First-principles data

Compound  Space group  Theory  Remark  Top optical phonon [cm⁻¹]
Sb4SeTe5  C2/m  DFT (PBEsol)  without LO-TO splitting  164